Calculated properties

r²SCAN+rVV10 run on TiO2 (structure type α-PbO2) with Te-for-Ti substitution at a level of 2 Te per 8 f.u., one quasi-random cell, stress-free, space group Pc (remark: not checked against measurements; the α-PbO2-type cell's phonons weren't tested) finished: smallest unit cell dimension = 4.771 Å, middle lattice parameter = 4.973 Å, longest unit-cell edge = 5.626 Å, Vf.u. = 33.34 Å^3, maximum atomic displacement from ideal positions = 0.45 Å
r²SCAN+rVV10 run on defect-pyrochlore CaGeO3, stress-free, space group Fd-3m (remark: not checked against measurements; the defect-pyrochlore cell's phonons weren't tested) finished: smallest unit cell dimension = 9.792 Å, middle lattice parameter = 9.792 Å, longest unit-cell edge = 9.792 Å, Vf.u. = 58.68 Å^3, maximum atomic displacement from ideal positions = 0.15 Å
r²SCAN+rVV10 run on α-PbO2-type TiO2 with 4 Al for Ti and 2 O vacancies in 12 formula units, one special quasirandom structure, stress-free, space group P1 (remark: not checked against measurements; the α-PbO2-type cell is partly reconstructed; the α-PbO2-type cell's phonons weren't tested) finished: smallest unit cell dimension = 4.866 Å, middle lattice parameter = 4.932 Å, longest unit-cell edge = 5.501 Å, Vf.u. = 31.74 Å^3, maximum atomic displacement from ideal positions = 0.76 Å
r²SCAN+rVV10 run on 8-formula-unit cell of brookite TiO2 with 3 Hf substituted for Ti, one special quasirandom structure, stress-free, space group P1 (remark: not checked against measurements; the brookite cell's phonons weren't tested) finished: smallest unit cell dimension = 5.245 Å, middle lattice parameter = 5.551 Å, longest unit-cell edge = 9.460 Å, Vf.u. = 34.43 Å^3, maximum atomic displacement from ideal positions = 0.20 Å
r²SCAN+rVV10 run on α-PbO2-type TiO2 supercell of 8 formula units with 4 Ti replaced by Sc and another 4 by Ta, lowest-energy configuration found, relaxed to zero stress, space group P2/c (remark: not checked against measurements; the α-PbO2-type cell's phonons weren't tested) finished: smallest unit cell dimension = 4.798 Å, middle lattice parameter = 5.100 Å, longest unit-cell edge = 5.669 Å, Vf.u. = 34.67 Å^3, maximum atomic displacement from ideal positions = 0.14 Å
r²SCAN+rVV10 run on anatase cell of 8 TiO2 units with 2 of its titanium atoms replaced by cerium, SQS, no configurational averaging, zero stress, space group: P-1 (remark: not checked against measurements; the anatase cell is partly reconstructed) finished: smallest unit cell dimension = 3.725 Å, middle lattice parameter = 3.845 Å, longest unit-cell edge = 10.607 Å, Vf.u. = 37.32 Å^3, maximum atomic displacement from ideal positions = 1.24 Å
r²SCAN+rVV10 run on anatase cell of 8 TiO2 units with 1 of its titanium atoms replaced by carbon, fully relaxed, space group P1 (remark: not checked against measurements) finished: smallest unit cell dimension = 3.761 Å, middle lattice parameter = 3.819 Å, longest unit-cell edge = 9.485 Å, Vf.u. = 34.05 Å^3, maximum atomic displacement from ideal positions = 1.15 Å
r²SCAN+rVV10 run on anatase TiO2 with 1 Y for Ti and 1 V for Ti in 8 formula units, lowest arrangement found, stress-free, space group Cm (remark: not checked against measurements) finished: smallest unit cell dimension = 3.695 Å, middle lattice parameter = 3.828 Å, longest unit-cell edge = 10.224 Å, Vf.u. = 36.16 Å^3, maximum atomic displacement from ideal positions = 0.59 Å
r²SCAN+rVV10 run on ilmenite-type BaZrO3, stress-free, space group R-3 (remark: not checked against measurements; the ilmenite-type cell's phonons weren't tested) finished: smallest unit cell dimension = 5.756 Å, middle lattice parameter = 5.756 Å, longest unit-cell edge = 16.945 Å, Vf.u. = 81.03 Å^3, maximum atomic displacement from ideal positions = 0.22 Å
r²SCAN+rVV10 run on TiO2:P,N (α-PbO2 structure, 2 P_Ti and 2 N_O per cell of 8 f.u.), most favorable arrangement found, P21 symmetry, no external stress (remark: not checked against measurements; the α-PbO2-type cell is probably only metastable; the α-PbO2-type cell's phonons weren't tested) finished: smallest unit cell dimension = 4.666 Å, middle lattice parameter = 5.001 Å, longest unit-cell edge = 5.479 Å, Vf.u. = 31.91 Å^3, maximum atomic displacement from ideal positions = 0.76 Å
r²SCAN+rVV10 run on anatase TiO2 with 3 Ce for Ti in 8 formula units, one quasi-random cell, stress-free, space group P1 (remark: not checked against measurements; the anatase cell is probably only metastable; the anatase cell is partly reconstructed; functionals give different forms of the anatase cell) finished: smallest unit cell dimension = 3.534 Å, middle lattice parameter = 3.804 Å, longest unit-cell edge = 11.032 Å, Vf.u. = 36.38 Å^3, maximum atomic displacement from ideal positions = 1.59 Å
r²SCAN+rVV10 run on α-PbO2-type TiO2 with 1 Ga for Ti and 1 Ta for Ti in 8 formula units, lowest arrangement found, stress-free, space group P1 (remark: not checked against measurements; the α-PbO2-type cell's phonons weren't tested) finished: smallest unit cell dimension = 4.555 Å, middle lattice parameter = 4.907 Å, longest unit-cell edge = 5.517 Å, Vf.u. = 30.83 Å^3, maximum atomic displacement from ideal positions = 0.10 Å
r²SCAN+rVV10 run on wurtzite MgO with 3 Be for Mg in 16 formula units, lowest-energy configuration found, zero stress, space group Pm (remark: not checked against measurements; the wurtzite cell's phonons weren't tested) finished: smallest unit cell dimension = 3.306 Å, middle lattice parameter = 3.348 Å, longest unit-cell edge = 4.256 Å, Vf.u. = 20.31 Å^3, maximum atomic displacement from ideal positions = 0.46 Å
r²SCAN+rVV10 run on CdSnO3 with the defect pyrochlore structure, stress-free, space group Fd-3m (remark: not checked against measurements; the defect-pyrochlore cell's phonons weren't tested) finished: smallest unit cell dimension = 10.277 Å, middle lattice parameter = 10.277 Å, longest unit-cell edge = 10.277 Å, Vf.u. = 67.83 Å^3, maximum atomic displacement from ideal positions = 0.28 Å
r²SCAN+rVV10 run on brookite TiO2 with 2 Si for Ti in 8 formula units, one quasi-random cell, stress-free, space group Pc (remark: not checked against measurements; the brookite cell's phonons weren't tested) finished: smallest unit cell dimension = 5.030 Å, middle lattice parameter = 5.311 Å, longest unit-cell edge = 8.948 Å, Vf.u. = 29.88 Å^3, maximum atomic displacement from ideal positions = 0.16 Å
r²SCAN+rVV10 run on baddeleyite-type TiO2 with 5 Zr for Ti in 8 formula units, one special quasirandom structure, stress-free, space group P1 (remark: not checked against measurements; the baddeleyite-type cell's phonons weren't tested) finished: smallest unit cell dimension = 5.026 Å, middle lattice parameter = 5.054 Å, longest unit-cell edge = 5.326 Å, Vf.u. = 33.43 Å^3, maximum atomic displacement from ideal positions = 0.36 Å
r²SCAN+rVV10 run on α-PbO2-type TiO2 with 2 Y for Ti and 1 Mo for Ti in 8 formula units, lowest arrangement found, stress-free, space group P1 (remark: not checked against measurements; the α-PbO2-type cell is partly reconstructed; the α-PbO2-type cell's phonons weren't tested) finished: smallest unit cell dimension = 4.702 Å, middle lattice parameter = 5.071 Å, longest unit-cell edge = 5.562 Å, Vf.u. = 33.09 Å^3, maximum atomic displacement from ideal positions = 0.63 Å
r²SCAN+rVV10 run on anatase-phase TiO2 with 2 In substituted for Ti and 1 O atom removed in a cell of 12 formula units, most favorable arrangement found, P1 symmetry, no external stress (remark: not checked against measurements) finished: smallest unit cell dimension = 3.768 Å, middle lattice parameter = 3.851 Å, longest unit-cell edge = 9.972 Å, Vf.u. = 36.18 Å^3, maximum atomic displacement from ideal positions = 0.62 Å
r²SCAN+rVV10 run on anatase TiO2:Mg,H (1 Mg replacing Ti, 2 interstitial H, 8-formula-unit cell), most favorable arrangement found, P1 symmetry, no external stress (remark: not checked against measurements) finished: smallest unit cell dimension = 3.767 Å, middle lattice parameter = 3.768 Å, longest unit-cell edge = 9.629 Å, Vf.u. = 34.17 Å^3, maximum atomic displacement from ideal positions = 0.57 Å
r²SCAN+rVV10 run on anatase-phase TiO2 with 1 Sr substituted for Ti and 1 O atom removed in a cell of 8 formula units, most favorable arrangement found, P1 symmetry, no external stress (remark: not checked against measurements; the anatase cell is probably only metastable; the anatase cell is partly reconstructed) finished: smallest unit cell dimension = 3.599 Å, middle lattice parameter = 3.808 Å, longest unit-cell edge = 10.497 Å, Vf.u. = 35.64 Å^3, maximum atomic displacement from ideal positions = 1.41 Å
r²SCAN+rVV10 run on TiO2:La,F (α-PbO2 structure, 1 La_Ti and 1 F_O per cell of 16 f.u.), most favorable arrangement found, P1 symmetry, no external stress (remark: not checked against measurements; the α-PbO2-type cell is partly reconstructed; the α-PbO2-type cell's phonons weren't tested) finished: smallest unit cell dimension = 4.615 Å, middle lattice parameter = 4.959 Å, longest unit-cell edge = 5.540 Å, Vf.u. = 31.69 Å^3, maximum atomic displacement from ideal positions = 0.56 Å
r²SCAN+rVV10 run on Ca-doped α-PbO2-type TiO2 (1 Ca_Ti + 1 V_O per 8 f.u.), most favorable arrangement found, P1 symmetry, no external stress (remark: not checked against measurements; the α-PbO2-type cell is partly reconstructed; the α-PbO2-type cell's phonons weren't tested) finished: smallest unit cell dimension = 4.671 Å, middle lattice parameter = 5.029 Å, longest unit-cell edge = 5.355 Å, Vf.u. = 31.25 Å^3, maximum atomic displacement from ideal positions = 1.03 Å
r²SCAN+rVV10 run on anatase polymorph of TiO2 with 1 Ga and 1 Ta incorporated substitutionally at Ti sites for every 16 formula units, minimum-energy arrangement among those tried, cell and ions relaxed to zero stress, Pmm2 (remark: not checked against measurements) finished: smallest unit cell dimension = 3.778 Å, middle lattice parameter = 3.780 Å, longest unit-cell edge = 9.591 Å, Vf.u. = 34.24 Å^3, maximum atomic displacement from ideal positions = 0.08 Å
r²SCAN+rVV10 run on Dy-doped α-PbO2-type TiO2 (2 Dy_Ti + 1 V_O per 8 f.u.), most favorable arrangement found, P1 symmetry, no external stress (remark: not checked against measurements; the α-PbO2-type cell is probably only metastable; the α-PbO2-type cell is partly reconstructed; the α-PbO2-type cell's phonons weren't tested) finished: smallest unit cell dimension = 4.702 Å, middle lattice parameter = 5.102 Å, longest unit-cell edge = 5.413 Å, Vf.u. = 32.36 Å^3, maximum atomic displacement from ideal positions = 0.95 Å